orthorhombic O₅Sr₃Zr in #62 was studied in r2SCAN, where its magnetic moment equals 0.0 μB/atom. monoclinic GeMgP₄Sr₃ in #5 was studied in r2SCAN, where its magnetic moment equals 0.0 μB/atom. hexagonal As₃CuHf₅ in #193 was studied in r2SCAN, where its magnetic moment equals 0.0 μB/atom. tetragonal HgSe₅Zn₄ in #82 was studied in r²SCAN+rVV10, where its magnetic moment equals 0.0 μB/atom.